Computed values

| Formula | Symmetry | Case | Functional | Remark | Substitution energy [eV] |
|---|---|---|---|---|---|
| PtNiCu2 | I4/mmm | Rh substituting for Ni, 1 in 8 | r2SCAN | doubtful: the cells may be in different spin or electronic states, so their differences needn't come from the stated change | 0.25 |
| ZrMo2VS8 | Imm2 | Sc on the Mo site (Sc(Mo)), substituted fraction x = 1/4 | PET-OMat-S (machine-learned potential) | doubtful: it includes the strain energy of another functional's geometry | -0.28 |
| ScZr5Ru4 | P4/mmm | Na on the Zr site (NaZr) (site 3 of 3), substituted fraction x = 1/20 | PET-MAD-S 1.6 (machine-learned potential) | - | 2.66 |
| L12 VCo3 | - | Pd on the vanadium site (Pd(V)), substituted fraction x = 1/8 | r²SCAN+rVV10 | - | 2.88 |
| CaNiGe | P4/nmm | In on the Ge site (InGe), substituted fraction x = 1/8 | HSE06 | - | 0.44 |
| Mg2Cd2ZnS5 | Imm2 | Te on the S site (TeS) (site 5 of 5), substituted fraction x = 1/15 | LDA | doubtful: it includes the strain energy of another functional's geometry | 1.28 |
| hafnium germanate | P-421m | Ga on the Ge site (GaGe), substituted fraction x = 1/4 | r²SCAN+D3(BJ)-ATM | - | 1.15 |
| Mg3La4Y | P4/mmm | Ba on the La site (BaLa) (13-fold site), substituted fraction x = 1/16 | HSE06 | doubtful: it includes the strain energy of another functional's geometry | 0.63 |
| AuInTe2 | P21 | Sb substituting for Te (4-fold site), 1 in 16 | r2SCAN | doubtful: it includes the strain energy of another functional's geometry | 0.80 |
| Mn23C6 | Fm-3m | Co on the Mn site (CoMn) (3-fold site), substituted fraction x = 1/23 | MACE-MPA-0 (machine-learned potential) | - | 0.45 |
| Ti2Sn | P63/mmc | Y on the Sn site (YSn), substituted fraction x = 1/12 | r2SCAN | - | 2.84 |
| Ag2In2SSe3 | C2 | Sb on the S site (SbS), substituted fraction x = 1/4 | optPBE-vdW | doubtful: it includes the strain energy of another functional's geometry | 1.69 |
| In2AlSb3 | Cmc21 | Ge substituting for Al, 1 in 4 | PBEsol | - | 0.21 |
| HfTiAl2 | P4/mmm | Zr substituting for Hf, 1 in 8 | HSE06 | - | -0.20 |
| sodium hydrogen fluoride | Pnnm | Hg on the Na site (HgNa), substituted fraction x = 1/8 | HSE06 | doubtful: it includes the strain energy of another functional's geometry | 4.76 |
| Mg2VI6 | P-1 | Cl on the I site (Cl(I)) (next to 3 Mg), substituted fraction x = 1/24 | HSE06+D3(BJ) | - | -0.67 |